DFT results

Q: What does ωB97M-V/SMD//B3LYP-D4 give for the intermediate in the aqueous cleavage of the Ti-N bond of Ti(NH2)3-NHTi(NH2)3 (a cluster model of a nitrogen-rich nitride of Ti) by HF2⁻ (3 further explicit waters, etchant at 1 mol/L, a path on which the metal first binds the new group; at this point: with the bond whole and a new group other than water on the metal)?
A: The WBI of the Ti–N bond to the leaving group is 0.43, the intrinsic atomic orbital (IAO) charge on the Ti center is 1.33 e and the IAO charge on the leaving N is -0.95 e.